Calculated properties

1. CrCo5 (space group Amm2), (010) surface, 4.9 Å film: DFT-PBEsol total magnetic moment per atom 1.21 μB/atom
2. PuGa2 (space group Fd-3m): DFT-HSE06 density of electronic states g(E) within roughly 0.4 eV on either side of the Fermi level 0.659 states/eV per atom, degree of spin polarisation around E<sub>F</sub> 54.68 %, highest spin magnetic moment among all atomic sites 5.240 μB
3. TaW<sub>2</sub>Mo (space group Imm2, No. 44), neutral vacant Ta site (VTa), relative to the pure elements, supercell of 36 atoms: DFT-HSE06 (remark: doubtful: it includes the strain energy of another functional's geometry) formation energy E<sub>f</sub> 5.53 eV
4. Ni<sub>6</sub>In<sub>2</sub>N (space group Fm-3m, No. 225), (111) face, film 13.0 angstroms in thickness: DFT-HSE06 density of electronic states g(E) within roughly 0.2 eV on either side of the Fermi level 0.384 states/eV per atom